compound	system	theory	remark	result
adsorbed O₂ on Ir(100)	-	r2SCAN+rVV10//rev-vdW-DF2	the same calculation in rev-vdW-DF2 missed its lab check	adsorption energy (negative if bound) -1.94 eV; formation energy (against H2O(g) and H2(g)) 3.02 eV
Ru(EtCp)2 adsorbed on bare β-Ga2O3(010)	non-dissociative adsorption, θ = 0.73 nm⁻²	rev-vdW-DF2//r2SCAN+rVV10	not checked against measurements; the surface is metastable, as it has a lower form	adsorption energy (negative if bound) -1.31 eV